DFT results

## OH/H-terminated Si(100)-(2×1) (one of each per dimer, all OH on the same side of the dimer row), O atom (in CH4O2S, which has no bond to the surface; bonded to S) of reacted MeSO3H (split into CH4O2S (with no bond to the surface) and O (on Si)), at a coverage of 0.85/nm²
r2SCAN+rVV10 results
remark: other products may be lower
bond distance R(O–S): 1.47 angstrom
height above the topmost non-hydrogen atom of the adsorbate-free surface: 1.3 angstrom

## an O vacancy near the interface of amorphous HfO2 on monolayer WS2, 1.1 Å into the amorphous HfO2 from interface 1, total charge +1, reaction: H in the O vacancy → the vacancy + H on a nearby anion
HISS results
remark: one path at one site in one model; a lower spin state wasn't relaxed; not checked against measurements
forward activation energy: 3.10 eV
activation energy of the reverse reaction: 0.69 eV
energy of the final state relative to the initial state: 2.41 eV

## gas-phase reaction Mo(MeCp)(CO)(NO) + Si(NH2)4 → MoH(NHSi(NH2)3)(MeCp)(CO)(NO), second reactant: a molecular model of an amino group; surface modeled: silicon nitride
PW6B95-D3(BJ)//ωB97X-D3(BJ) results
remark: not checked against measurements
H(products) − H(reactants) at 298 K: -62.6 kJ mol⁻¹

## Al(C$_2$H$_5$)$_2$* → Al(C$_2$H$_5$)* + C$_2$H$_5$* on Al/Ir-terminated IrAl(110)
harmonic transition-state theory on optB88-vdW//rev-vdW-DF2 results
remark: the same calculation in rev-vdW-DF2 missed its lab check on barriers
base-10 logarithm of the forward reaction rate constant in s⁻¹ at 200 °C: 9.5
base-10 logarithm of the forward reaction rate constant in s⁻¹ at 300 °C: 10.2
base-10 logarithm of the forward reaction rate constant in s⁻¹ at 400 °C: 10.6
common logarithm of the rate constant of the back reaction in s⁻¹ per site, at 300 °C and unit coverages: 5.9

## MFM capacitor at V = 0 (film: Pca21 Hf$_{0.5}$Zr$_{0.5}$O$_2$ (001), both electrodes: Mo (110)), 8 cation planes thick, ordered alloy, bcc Mo strained to fit the film, abrupt single-domain model, polarization counted from cubic fluorite, with Y in place of all the outermost cations and 1/2 O removed for each outermost cation at its top interface, polarized away from the top interface, planes counted from the interface that the polarization points away from
r2SCAN+rVV10 results
remark: not checked against measurements
DOS at the Fermi level in cation layer 1: 0.081 per eV per cation
DOS at the Fermi level in cation layer 2: 0.0025 per eV per cation
DOS at the Fermi level in cation layer 3: 0.00017 per eV per cation
DOS at the Fermi level in cation layer 4: 1.6e-05 per eV per cation
DOS at the Fermi level in cation layer 5: 4.4e-05 per eV per cation
DOS at the Fermi level in cation layer 6: 0.00059 per eV per cation

## gaseous Si(CF3)3, name: tris(trifluoromethyl)silicon
ωB97X-D3(BJ) results
Si(center)–C(ligand) distance: 1.944 angstrom
C-Si-C bond angle: 108 °

## the fifth transition state in the aqueous cleavage of the Si-N bond of SiF3-NH2 (a cluster model of silicon nitride) by OH⁻, 3 further explicit waters, etchant at 1 mol/L, associative path; at this point: Si-N breaks
ωB97M-V/SMD//B3LYP-D4 results
Wiberg bond order between the central Si and the leaving N: 0.09
charge of the central Si in Knizia's intrinsic atomic orbital scheme: 2.02 e
net atomic charge of the leaving N from IAO population analysis: -0.85 e

## gaseous VO(OiPr), name: isopropoxooxovanadium
ωB97M-V//ωB97X-D3(BJ) results
V(3d) character of the hole left by vertical ionisation: 93 %
O(2p) character of the hole left by vertical ionisation: 4 %
root-mean-square (RMS) radius of the orbital from which the electron is removed in vertical ionization: 1.0 angstrom

## cubic yttria [Ia-3], arsenic substitutional on oxygen
DD-RSH-CAM results
remark: a further charge may be stable; this method missed its lab check
most positive stable charge state: 5 e
lowest stable defect charge state: -1 e

## quartz (silicon dioxide) [P3$_2$21], silicon–oxygen divacancy, spin magnetic moments of 0 and 1 μB in charge states 0 and -1, respectively, metastable in charge state -1
HISS results
remark: a lower electronic state was found; the carrier changes its orbital on the way; one vibration describes it poorly; from an extrapolated curve; such barriers missed their lab check, and real ones can be far lower
height of the crossing point above the initial-state minimum in the configuration coordinate diagram, electron capture at q = 0: 0.02 eV

## Ta(110)-supported Rh4 cluster, most stable configuration found, no reaction with the surface
RPBE results
remark: the same calculation in r2SCAN+rVV10 missed its lab check
E$_b$ = [n E$_{adatom}$/slab − E$_{cluster}$/slab − (n − 1) E$_{slab}$]/n: -0.09 eV
ΔE for detaching one adatom to infinite separation on the surface: -0.07 eV
energy per atom relative to the bulk metal: -1.08 eV
E$_{bind}$ per atom, free-atom reference (positive = stable): 6.07 eV
fragmentation energy into adsorbed clusters of 2 and 2 atoms: 0.06 eV

## cristobalite-like GeSe2 [I-42d], Zn on Ge's site, with the pure elements as reservoirs
r2SCAN+rVV10 with HSE06 band edges results
remark: not checked against measurements
formation energy with the Fermi level at midgap: 0.33 eV
preferred defect charge q with the electron chemical potential at mid-gap: -2 e

## copper (Cu) [Fm-3m], Ta_Cu-C_i pair, cell with 108 lattice sites, defect–defect distance 4.10 Å, 1 bridging host atom, C 6-fold coordinated to Cu
r²SCAN results
remark: not checked against measurements
binding energy E$_b$ (positive values indicate an attractive interaction): 0.002 eV

## a-HfO$_2$ (6.7 OH/nm²), reaction O-H* + Hf(NMe2)4 → O-Hf(NMe2)3* + HNMe2 (Hf(NMe2)4 = tetrakis(dimethylamido)hafnium) at a full inhibitor layer of acetylacetone (enol) (bound by Hacac + OH* → C5H7O2* + H2O; 3.3 per nm²), less one molecule per cell,, 1.19 nm² slab cell, gas phase at 10 Pa
transition-state theory on HSE06-D3(BJ)//r2SCAN+rVV10 results
remark: not checked against measurements; a surface atom is drawn up, over an unknown barrier; an unconfirmed saddle; one patch of a glass that a learned potential made; with estimated vibrations
activation energy for reaction out of the adsorbed state from the Arrhenius equation at 250 °C: 1.44 eV
log10[k(250 °C)/s⁻¹] for the adsorbed precursor state reacting: -5.0
log10(k$_{rev}$/s⁻¹) at 250 °C: 5.6
log10 γ (γ = reaction probability per collision) at 250 °C: -17.3

## NH$_2$NH adsorbed on the (0001) face of ruthenium with an existing adlayer of 2.5 acac/nm², 1.59 nm² cell, acac: acetylacetonate
optB88-vdW//rev-vdW-DF2 results
remark: the same calculation in rev-vdW-DF2 missed its lab check on clean surfaces
formation energy referenced to gas-phase NH$_3$ and H$_2$: 0.37 eV

## isolated neutral Ru–Pt atom pair, lowest electronic state found, unrestricted calculation
scalar-relativistic Hartree-Fock results
remark: unlike r2SCAN's
difference between the numbers of majority- and minority-spin electrons at 0.7 Å: 4
difference between the numbers of majority- and minority-spin electrons at 0.8 Å: 4
difference between the numbers of majority- and minority-spin electrons at 0.9 Å: 4
difference between the numbers of majority- and minority-spin electrons at 1.6 Å: 4

## clean Mo(110), C atom (bonded to 3 C, and to Mo of the surface) of intact adsorbed benzaldehyde, at a coverage of 0.89/nm²
r2SCAN+rVV10 results
C-C bond distance: 1.45 angstrom
carbon–molybdenum bond distance to the surface: 2.17 angstrom
height above the topmost non-hydrogen atom of the adsorbate-free surface: 2.2 angstrom

## GaEt3 adsorbed on amorphous InGaZnO4 with 6.9 OH per nm², associative (non-dissociative) adsorption at 0.86 nm⁻²
rev-vdW-DF2//r2SCAN+rVV10 results
remark: not checked against measurements; one small patch, and a learned potential made the glass; the surface is metastable, as it has a lower form
energy of adsorption, negative when adsorption is favorable: -1.24 eV

## the gas-phase reaction InCl3(PMe3) → InCl3 + PMe3
a collision-limit estimate on r2SCAN-D4//PBE0-D3(BJ) results
remark: not checked against measurements
upper bound on log10(k∞/s⁻¹) at 200 °C: 1.6
upper bound on log10(k∞/s⁻¹) at 300 °C: 4.4
upper bound on log10(k∞/s⁻¹) at 400 °C: 6.4

## a-Si$_3$N$_4$ surface bearing 4.3 NH$_2$ groups and 4.3 NH groups per nm², reaction NH2* + tBuCOOH → O2CtBu* + NH3 (tBuCOOH = pivalic acid), 1.16 nm² slab cell, gas phase at 10 Pa
transition-state theory on rev-vdW-DF2//r2SCAN+rVV10 results
remark: this method missed its lab check on sticking probabilities; its edge-sharing tetrahedra may be unusually reactive; one patch of a glass that a learned potential made; the slab has a lower form
activation energy for reaction out of the adsorbed state from the Arrhenius equation at 250 °C: 0.83 eV
log10[k(250 °C)/s⁻¹] for the adsorbed precursor state reacting: 5.2
log10(k$_{rev}$/s⁻¹) at 250 °C: 6.9
log10 γ (γ = reaction probability per collision) at 250 °C: -3.8

## Pca21-phase HfO$_2$ doped with 3.12% Y and 3.12% Gd (cation-site basis) and containing 1.56% compensating O vacancies (O-site basis), fully relaxed Hf$_{30}$YGdO$_{63}$ supercell, one special quasi-random structure
GGA-PBEsol results
tr(ε^S)/3 (static, relative): 22.4
ε$_{11}$^S (static, a = long axis): 19.9
clamped static relative permittivity along b: 24.2
κ along the polar axis c (static, fixed strain): 23.2

## solution-phase equilibrium [Cu(C$_3$H$_4$N$_2$)(H$_2$O)$_2$]⁺ ⇄ [Cu(C$_3$H$_4$N$_2$)(OH)] + H⁺ + H$_2$O (solvent: water), ligand, in any protonation state: imidazole
r2SCAN-D4/SMD//B3LYP-D4 with 12 explicit outer waters results
remark: the same calculation in ωB97M-V/SMD missed its lab check; the method's mean absolute error on like measurements is 2.6 log units; a structure keeps a stray imaginary mode
acid dissociation constant (pKa) at 25 °C: 6.3

## freestanding (100)-oriented antipolar Pbca Hf$_{0.5}$Zr$_{0.5}$O$_2$ thin film with a thickness of 6 cation layers, top and bottom each with 2 NH instead of O per 27 Å² cell, alternating atomic layers of Hf and Zr, (hkl) in the 10.0 × 5.2 × 5.1 Å setting
r2SCAN+rVV10 results
remark: not checked against measurements
layer-averaged bond length for cation layer 1 (layer 1 outermost, both faces averaged): 2.101 angstrom
layer-averaged bond length for cation layer 2 (layer 1 outermost, both faces averaged): 2.147 angstrom
layer-averaged bond length for cation layer 3 (layer 1 outermost, both faces averaged): 2.143 angstrom

## Al5Mo [R-3c], Mo on Al's site paired with one Al vacancy
PBEsol + transition-state theory with r2SCAN vibrations results
remark: the same calculation in r2SCAN missed its lab check on diffusion in compounds
log10 D$_{defect}$ (cm²/s) at 300 °C, in-plane (⊥ c): -16.4